Calculated properties

Task: estimate the r²SCAN result for a neutral Mg-on-W antisite in MgPd6W (P4/mmm, #123) (supercell of 32 atoms).
Answer: mean outward shift of the defect site's first shell of neighbours 0.048 Å and largest shift of a host atom 0.050 Å

Q: What does DD-PBE0 give for a neutral H vacancy in CsAsH (C2/m) (54-atom cell) (remark: doubtful)?
A: The calculated widest gap near the Fermi level is 1.283 eV and the calculated gap between filled and empty levels is 1.283 eV.

Q: What does r²SCAN give for a neutral P-on-V antisite (site 2 of 2) in VPO4F (P-1) (28-atom cell)?
A: The net spin moment of the cell is 4 μB and the largest spin moment on one atom is 1.202 μB.

Task: estimate the SOGGA result for the Al2AuBaGe (100) surface (I4mm, #107) (13.3 Å slab) (remark: doubtful: it includes the strain energy of another functional's geometry).
Answer: surface energy 0.99 J/m2

Q: What does LDA give for a film with its surfaces parallel to the (100) planes of La3Pd (thickness ~7 Å, Y replacing the outermost La atoms)?
A: The work function is 3.23 eV.

Task: estimate the PBEsol result for BiSc5Se4 (Immm, #71).
Answer: density of states within about 0.4 eV of the Fermi level 0.569 states/eV per atom

Task: estimate the HSEsol result for VRuCoGa (P4mm).
Answer: calculated band gap 0.00 eV

Task: estimate the TM result for the neutral Sb vacancy (next to 4 Ga) in AlGa4InSb6 (P2, #3) (supercell of 24 atoms) (remark: doubtful).
Answer: net spin moment of the cell 0.243 μB and largest spin moment on one atom 0.020 μB

Q: What does r²SCAN give for Ga5InSb6 (P3m1, #156)?
A: The calculated gap between filled and empty levels is 0.086 eV.

Task: estimate the r²SCAN result for Rh incorporated on the Si sublattice in beta-Lu2O7Si2 (1 of 6 replaced).
Answer: substitution energy 9.41 eV

Task: estimate the LDA+SOC result for an isolated sheet of Te2W (P-6m2, #187) (1L).
Answer: ionization energy 4.73 eV

Task: estimate the r²SCAN result for a neutral Al-on-Rh antisite in AlCuPdRh (F-43m, #216) (32-atom simulation cell, with respect to the elemental phases).
Answer: formation energy 0.98 eV

Task: estimate the SOGGA result for NaLiCuAs (Ama2).
Answer: elastic Debye temperature 289.2 K

Q: What does BLYP give for the beta-Be3N2 (10-10) surface (9.8 Å slab)?
A: The electron affinity is 1.94 eV.

Task: estimate the r²SCAN result for V substituting for Sc in 2H-ScCuO2 (P63/mmc) (1 in 8) (remark: doubtful: the run may have ended in a false, metastable or unconverged electronic or spin state).
Answer: largest spin moment on one atom 1.699 μB

Q: What does r2SCAN+rVV10 give for a neutral Ge vacancy (site 3 of 12) in Ge3Si (Pm) (64-atom cell)?
A: The calculated gap between filled and empty levels is 0.000 eV.

Q: What does optB88-vdW give for Se substituting for N in Hf5BN4 (I4/m) (1 in 12) (remark: doubtful: it includes the strain energy of another functional's geometry)?
A: The substitution energy is 4.46 eV.

Task: estimate the r²SCAN result for Ti incorporated on the Nb sublattice in Mo3Nb (P4/mmm, #123) (1 of 8 replaced).
Answer: density of states within about 0.4 eV of the Fermi level 0.529 states/eV per atom

Task: estimate the BEEF-vdW result for Zn incorporated on the Hf sublattice (10-fold site) in Hf3Te2 (I4/mmm, #139) (1 of 15 replaced).
Answer: substitution energy 0.93 eV

Task: estimate the r²SCAN result for the neutral Ga vacancy (next to 2 As, 1 P and 1 Sb) in ordered GaP0.25As0.5Sb0.25 (Amm2, #38) (32-atom simulation cell, with respect to the elemental phases).
Answer: formation energy 2.77 eV

Q: What does r2SCAN+rVV10 give for the neutral Cr vacancy in Cr4TaW (F-43m, #216) (supercell of 24 atoms)?
A: The density of states within about 0.4 eV of the Fermi level is 0.971 states/eV per atom.

Task: estimate the r2SCAN+D3(BJ) result for the neutral Zn vacancy (site 3 of 3) in AgAl3Y2Zn4 (P-4m2, #115) (30-atom simulation cell, with respect to the elemental phases) (remark: doubtful).
Answer: formation energy 1.15 eV

Task: estimate the r2SCAN+rVV10 result for Ni incorporated on the Zn sublattice (site 5 of 5) in ordered Cd0.375Zn0.625O (P3m1, #156) (1 of 15 replaced) (remark: doubtful: the run may have ended in a false, metastable or unconverged electronic or spin state).
Answer: substitution energy 1.96 eV

Task: estimate the PBEsol result for Na2CdBr2Cl2 (Cmmm).
Answer: mean distance from Cl to its 4 nearest neighbours 2.765 Å

Q: What does SG4 give for the Al3Sc2Zn (10-10) surface (P63/mmc, #194) (9.2 Å slab)?
A: The density of states within about 0.2 eV of the Fermi level is 0.869 states/eV per atom.

Task: estimate the PBEsol result for the Fe5Zn (010) surface (Cmmm, #65) (17.8 Å slab).
Answer: mean distance to the nearest neighbour 2.415 Å, distance between the film's outermost nuclei 15.99 Å and shortest distance between two atoms 2.362 Å

Q: What does LDA give for Ni incorporated on the Mg sublattice in GeMg2O4 (I41/amd, #141) (1 of 8 replaced) (remark: doubtful: it includes the strain energy of another functional's geometry)?
A: The substitution energy is 4.74 eV.

Task: estimate the PBEsol result for the Hf2In5 (100) surface (P4/mbm, #127) (5.1 Å slab).
Answer: surface energy 1.13 J/m2

Q: What does HSE06 give for vanadium incorporated on the Cr sublattice in hashemite (BaCrO4) (1 of 8 replaced)?
A: The substitution energy is -0.88 eV.

Q: What does rev-vdW-DF2 give for the neutral Mg vacancy in Mg2Pd8Pt3 (P-1, #2) (supercell of 26 atoms)?
A: The density of states within about 0.4 eV of the Fermi level is 1.203 states/eV per atom.

Task: estimate the HSE06 result for Ag3Cd2CuI8 (C2, #5).
Answer: mean distance from Ag to its 4 nearest neighbours 2.859 Å and mean distance from Cu to its 4 nearest neighbours 2.658 Å

Q: What does HISS give for Sc4Se3Sn (Cmmm, #65)?
A: The calculated band gap is 0.00 eV.